{"compound": "TiVW2N4", "space_group": "No. 38", "method": "r²SCAN+SOC", "ΔH_f [eV per atom]": -1.02}
{"compound": "SrPt2Al9", "space_group": "No. 191", "method": "hybrid DFT (HSE06)", "remark": "doubtful: it includes the strain energy of another functional's geometry", "ΔH_f [eV per atom]": -0.57}